{"compound": "defect chalcopyrite mercury gallium selenide", "system": "(001) plane strained biaxially by +2%, remaining dimensions unchanged", "method": "PBEsol", "mean electron mass [electron masses]": 0.10}
{"compound": "ScAlN2", "space_group": "C2/m", "system": "-1.6% (010) biaxial strain", "method": "PBE", "mean electron mass [electron masses]": 0.34}
{"compound": "InGa5P3As3", "space_group": "Cm", "system": "-0.75% (001) biaxial strain", "method": "PBEsol", "mean electron mass [electron masses]": 0.09}
{"compound": "K2TaNbO6", "space_group": "R3m", "system": "-2.25% (0001) biaxial strain", "method": "PBE", "mean electron mass [electron masses]": 0.47}
{"compound": "LaHfNO2", "space_group": "Pmma", "system": "at the lattice parameters of LaTiNO2", "method": "PBEsol", "mean electron mass [electron masses]": 0.47}
{"compound": "elpasolite Cs2KInF6", "system": "sheared by +3% between the [110] and [001] axes", "method": "LDA", "mean electron mass [electron masses]": 0.67}
{"compound": "GeSiO4", "space_group": "P-3m1", "system": "under 6 GPa", "method": "PBE", "mean electron mass [electron masses]": 0.51}
{"compound": "hexagonal lithium peroxide", "space_group": "P6_3/mmc", "method": "PBEsol", "mean electron mass [electron masses]": 0.90}
{"compound": "orthorhombic lead hafnate", "space_group": "Pbam", "system": "+1% [010] uniaxial strain", "method": "PBE", "mean electron mass [electron masses]": 0.34}
{"compound": "Ga5AlP6", "space_group": "P3m1", "method": "GLLB-SC", "remark": "doubtful", "mean electron mass [electron masses]": 0.19}
{"compound": "Ga2AlN3", "space_group": "P3m1", "system": "-1.5% [11-20] uniaxial strain", "method": "PW91", "mean electron mass [electron masses]": 0.20}
{"compound": "MgCd3SSe3", "space_group": "R3m", "system": "+3.6% shear strain between [1-100] and [11-20]", "method": "optB88-vdW", "mean electron mass [electron masses]": 0.10}
{"compound": "NaAs", "space_group": "P212121", "system": "at 3 GPa", "method": "LDA", "mean electron mass [electron masses]": 0.25}
{"compound": "Cs2PbSnBr6", "space_group": "P4/m", "method": "PBEsol+D3(BJ)", "mean electron mass [electron masses]": 0.17}
{"compound": "WSeTe", "space_group": "Cm", "system": "-0.8% (001) biaxial strain", "method": "rVV10", "mean electron mass [electron masses]": 0.53}
{"compound": "Li2VNbO6", "space_group": "R3", "method": "PBE+U", "remark": "doubtful", "mean electron mass [electron masses]": 1.80}
{"compound": "vacancy-ordered double perovskite Cs2SnCl6", "space_group": "Fm-3m", "system": "+2.4% uniaxial strain along [001]", "method": "LDA", "mean electron mass [electron masses]": 0.44}
{"compound": "Ba2HfZrO6", "space_group": "Fm-3m", "system": "+0.5% biaxial strain in the (001) plane", "method": "PBEsol", "mean electron mass [electron masses]": 0.47}
{"compound": "Si11GeN16", "space_group": "P1", "method": "PBE+D3(BJ)", "mean electron mass [electron masses]": 0.67}
{"compound": "Fe2Se3O9", "space_group": "P6_3/m", "system": "+1.5% [0001] uniaxial strain", "method": "PBEsol", "remark": "not the ground state", "mean electron mass [electron masses]": 1.72}
{"compound": "MgCdS2", "space_group": "R-3m", "method": "GLLB-SC", "mean electron mass [electron masses]": 0.33}
{"compound": "Cs2TeSe2", "space_group": "Cmc21", "system": "-0.8% uniaxial strain along [010]", "method": "LDA", "mean electron mass [electron masses]": 0.53}
{"compound": "SrGa2ZrO6", "space_group": "R32", "method": "PBEsol", "mean electron mass [electron masses]": 0.73}
{"compound": "NaScSe2O6", "space_group": "Pnma", "system": "sheared by +2.25% between the [010] and [100] axes", "method": "r²SCAN", "remark": "doubtful: the cells may differ in a second way, such as a distortion that only some of them made, so their differences needn't come from the stated change", "mean electron mass [electron masses]": 3.12}